Simulation summary

[r²SCAN-D4//ωB97X-D3(BJ)] dissociative attachment of a free electron to an isolated BH molecule to form B⁻ and H (remark: not checked against measurements): thermochemical threshold at 0 K = 2.72 eV
[CCSD(T)//ωB97X-D3(BJ)] dissociative (e,2e) ionization of gas-phase AsH2(CF3) to CF3⁺ and neutral AsH2 (remark: not checked against measurements): thermochemical threshold at 0 K = 11.73 eV
[r²SCAN-D4//ωB97X-D3(BJ)] gas-phase dissociative ionization e⁻ + MoCl4(NCMe) → MoCl4 + MeCN⁺ + 2 e⁻, NCMe: acetonitrile (remark: not checked against measurements): thermochemical threshold at 0 K = 12.48 eV
[PBE0-D3(BJ)//ωB97X-D3(BJ)] the gas-phase dissociative ionization e⁻ + MoBr5 → MoBr4 + Br⁺ + 2 e⁻ (remark: not checked against measurements): thermochemical threshold at 0 K = 13.01 eV
[r²SCAN-D4//ωB97X-D3(BJ)] gas-phase dissociative electron attachment e⁻ + GeMe2(OMe)2 → GeMe(OMe)2⁻ + CH3 (remark: not checked against measurements): thermochemical threshold at 0 K = 1.25 eV
[B2GP-PLYP-D3(BJ)//ωB97X-D3(BJ)] the gas-phase dissociative electron attachment e⁻ + TiF4(OH2) → TiF3(OH2)⁻ (as loosely held pieces) + F (remark: not checked against measurements; a ground state's spin is unsure): thermochemical threshold at 0 K = 4.76 eV
[CCSD(T)//ωB97X-D3(BJ)] gas-phase dissociative ionization e⁻ + AlMe(nPr) → AlMe⁺ + nPr + 2 e⁻ (remark: not checked against measurements): thermochemical threshold at 0 K = 9.47 eV
[r²SCAN-D4//ωB97X-D3(BJ)] the gas-phase ion-pair formation e⁻ + AsMe3 → AsMe2⁺ + CH3⁻ + e⁻ (remark: not checked against measurements): thermochemical threshold at 0 K = 10.60 eV